Computed values

r²SCAN predicts that Ge2HfSiO8 (Pmmm, No. 47) has a density ρ of 6.785 g/cm³, a ⟨d_NN⟩ of 1.862 Å, an a-axis lattice constant of 2.914 Å, a b lattice parameter of 6.285 Å, a unit-cell edge length c of 6.413 Å and a mean bond length between the Hf site and its 6 nearest neighbours of 2.019 Å.